Task: estimate the r2SCAN+rVV10 result for K2CeErSe4 (P2/m).
Answer: μ_Ce (excl. Er 4f moments) 1.01 μ_B